First-principles data

According to DFT-LDA, a neutral Zr vacancy in ZrLi2N2 [P-3m1] (45-atom cell) (remark: doubtful) has a net spin magnetic moment per cell of 0.203 Bohr magnetons and a maximum atom-resolved spin moment of 0.010 Bohr magnetons.
At the DFT (PBE) level, a (010)-oriented surface of alpha-V2O5 [Pmmn] (17.3 Å film) shows an electron affinity χ of 5.58 eV. In the lab, V2O5 (Pmmn) shows an electron affinity of 6.46 eV.
According to HSE06@PBE, a (100)-oriented surface of Zn2CdTe3 [I-4m2] (4.4 Å film) has an electron affinity χ of 2.88 eV.
At the PBE+D3 level, a neutral Bi-on-Sb antisite (site 2 of 3) in BiSb3Se2Te4 [Cm] (30-atom cell, from the pure elements) (remark: doubtful: it includes the strain energy of another functional's geometry) shows a defect formation energy of -0.23 eV.
At the DFT (PBEsol) level, NbSc [P-6m2] shows a DOS within ~0.2 eV of E_F of 1.156 states/eV per atom and a ⟨v_F⟩ of 2.915 10⁵ m/s.
According to DFT (PBEsol), the (11-20) surface of Pb4SnS2Te3 [R-3m] (4.4 Å film) has a specific surface energy of 0.24 J/m².
At the DFT (PBEsol) level, InGa4Sb5 [R3m] shows a calculated bandgap energy of 0.00 eV.
At the DFT (PBE) level, As substituting for S (3-fold site) in Ag2Ta2S3Te3 [Amm2] (16.7% As) shows a DOS within ~0.4 eV of E_F of 0.257 states/eV per atom.
At the DFT (PBE) level, C substituting for N (site 2 of 4) in Hf6ZrN7 [C2/m] (14.3% C) shows an a of 10.21 Å, a b lattice parameter of 4.560 Å, a c-axis lattice parameter of 7.205 Å, an avg. dopant–NN distance (6 neighbors) of 2.266 Å and a ΔV_atom/V_atom of 1.114 %.
According to PET-MAD-S 1.6 (machine-learned potential), AlAg [R-3m] has an E_f of -0.03 eV/atom.
At the DFT (PBEsol) level, a (0001)-oriented surface of Pd2Rh [P-3m1] (6.7 Å film) shows a DOS within ~0.2 eV of E_F of 1.958 states/eV per atom.
According to r2SCAN+D3(BJ), a two-dimensional crystal of GeSSe [P3m1] (2 layers) (remark: doubtful: the gap is so narrow that the bands may be crossed or inverted) has a calculated minimum vertical band gap of 0.749 eV.